First-principles data

Task: estimate the r²SCAN result for Ag6BiSb (#25).
Answer: density of states within about 0.4 eV of the Fermi level 0.249 states/eV per atom, highest zone-centre vibration of the computed cell 133.3 cm⁻¹ and energy of mixing from Ag3Sb and Ag3Bi in the Pmmn structure 5.313 meV/atom

Q: What does HISS give for NbTaV (Imma)?
A: The density of states within about 0.4 eV of the Fermi level is 0.827 states/eV per atom and the highest zone-centre vibration of the computed cell is 309.2 cm⁻¹.

Q: What does mBEEF give for gamma′-Ni3Ga?
A: The density of states within about 0.4 eV of the Fermi level is 0.568 states/eV per atom, the spin polarisation near the Fermi level is -51.13 % and the largest spin moment on one atom is 0.374 μB.

Q: What does vdW-DF3-opt1 give for W2O3 (#167)?
A: The density of states within about 0.4 eV of the Fermi level is 0.118 states/eV per atom.

Task: estimate the optPBE-vdW result for NiGe2 (Fm-3m) (remark: doubtful).
Answer: density of states within about 0.4 eV of the Fermi level 0.389 states/eV per atom

Task: estimate the PBEsol+SOC result for ScFe (#221).
Answer: density of states within about 0.4 eV of the Fermi level 1.430 states/eV per atom, largest spin moment on one atom 0.951 μB and largest orbital moment on one atom, in size 0.056 μB

Q: What does GGA-PBEsol give for ordered MnAl0.25In0.75 (#139)?
A: The density of states within about 0.4 eV of the Fermi level is 0.628 states/eV per atom, the spin polarisation near the Fermi level is -33.92 %, the shear modulus (Hill average) is 63.77 GPa, the Young's modulus (Hill average) is 161.0 GPa, the highest zone-centre vibration of the computed cell is 283.5 cm⁻¹ and the largest spin moment on one atom is 2.745 μB.

Q: What does GGA-PBEsol give for K2AgF5 (P4/mmm)?
A: The density of states within about 0.4 eV of the Fermi level is 0.430 states/eV per atom, the elastic constant C11 is 34.00 GPa, the elastic constant C12 is 6.27 GPa, the elastic constant C13 is 11.48 GPa, the elastic constant C33 is 63.31 GPa and the elastic constant C44 is -2.51 GPa.

Q: What does LDA give for NbV3Ni8 (#71) (+0.5% biaxial strain in the (001) plane)?
A: The density of states within about 0.4 eV of the Fermi level is 0.790 states/eV per atom.

Task: estimate the r2SCAN+rVV10 result for CuV2O4 (#227) (remark: not the ground state).
Answer: density of states within about 0.4 eV of the Fermi level 0.591 states/eV per atom, spin polarisation near the Fermi level 98.66 % and largest spin moment on one atom 1.391 μB

Q: What does HSE06 give for Ca2MgAu (Cmmm)?
A: The density of states within about 0.4 eV of the Fermi level is 0.619 states/eV per atom.

Task: estimate the r2SCAN+SOC result for 9R-BaRuO3 (+0.8% uniaxial strain along [0001]).
Answer: density of states within about 0.4 eV of the Fermi level 0.579 states/eV per atom, energy relative to the unstrained cell 0.625 meV/atom and uniaxial stress, positive in tension 1.773 GPa